Calculated properties

Within WC, a sheet of SnI2 is found to have an electron band mass of 0.27 m0.
tetragonal PbGe₃Se₃Te in P4/mmm, no. 123 was studied in MACE-MPA-0 (machine-learned potential), where its heat of formation equals -0.17 eV per atom.